DFT results

PBEsol ΔSCF on r2SCAN+rVV10 geometries predicts that a surface Ru atom (bonded to 6 Al and 4 Ru, and to Br of the adsorbate; 0.1 Å above the adsorbate-free surface's top heavy atom; one of 2 alike) beside reacted HBr (split into Br (on Al and Ru) and H (on Ru)) on bare RuAl(110) (coverage 1.00 per nm²) (remark: its lab check passed, but had no case like this; other products may be lower) has a Ru 3d5/2 core-level shift with respect to the substrate line of 0.03 eV.